According to PBE0-D3(BJ), the gas-phase reaction WCl5(NMe2) → WCl4(NMe2) + Cl has a W-Cl bond distance to the departing ligand in the reactant complex of 2.319 Å, a total Mayer-Wiberg bond order to the leaving ligand of 0.84, a relaxed force constant of the cleaved bond, before cleavage of 208 N/m, a total Bader charge of the departing ligand in the reactant complex of -0.51 e and a vertical electronic dissociation energy (unrelaxed fragments) of 289 kJ/mol.

At the PBE0-D3(BJ) level, the gas-phase reaction WCl(NH2)5 → W(NH2)5 + Cl shows a W-Cl bond distance to the departing ligand in the reactant complex of 2.412 Å, a total Mayer-Wiberg bond order to the leaving ligand of 0.63, a relaxed force constant of the cleaved bond, before cleavage of 133 N/m, a total Bader charge of the departing ligand in the reactant complex of -0.64 e and a vertical electronic dissociation energy (unrelaxed fragments) of 430 kJ/mol.